Q: What does r²SCAN give for Ce1 Ni2 P2 in I4/mmm (remark: doubtful: the average over energy may be far from the value at the Fermi level itself, and can even change the other way)?
A: The density of states within about 0.2 eV of the Fermi level is 0.915 states/eV per atom.

Q: What does HSE06 give for Pd1 Pt1 Si4 in R-3m?
A: The density of states within about 0.2 eV of the Fermi level is 0.248 states/eV per atom.

Q: What does PBEsol give for ordered SrSn$_{0.75}$Si$_{0.25}$ in Pmm2 (-1.5% uniaxial strain parallel to [001])?
A: The density of states within about 0.2 eV of the Fermi level is 0.431 states/eV per atom, the energy relative to the unstrained cell is 1.377 meV/atom and the uniaxial stress, positive in tension is -0.976 GPa.

Task: estimate the WC result for Cu3 W1 in Fm-3m ((001)-plane biaxial strain: -1.2%) (remark: doubtful: the average over energy may be far from the value at the Fermi level itself, and can even change the other way).
Answer: density of states within about 0.2 eV of the Fermi level 0.596 states/eV per atom

Q: What does r²SCAN give for hcp Nb in P63/mmc?
A: The density of states within about 0.2 eV of the Fermi level is 1.311 states/eV per atom, the mean Fermi velocity is 4.980 10⁵ m/s and the energy relative to the bcc structure is 309.6 meV/atom.

Task: estimate the WC result for Al6 Cu1 Ir1 in P-6m2.
Answer: density of states within about 0.2 eV of the Fermi level 0.333 states/eV per atom

Task: estimate the PBEsol result for Cu2 In2 Ni1 Pd1 Zr2 in P-4m2.
Answer: density of states within about 0.2 eV of the Fermi level 0.418 states/eV per atom

Task: estimate the PBEsol result for Ba1 In6 Si2 in P4/mmm.
Answer: density of states within about 0.2 eV of the Fermi level 0.481 states/eV per atom, elastic constant C11 47.61 GPa, elastic constant C12 52.26 GPa, elastic constant C13 41.42 GPa, elastic constant C33 60.85 GPa and elastic constant C44 16.18 GPa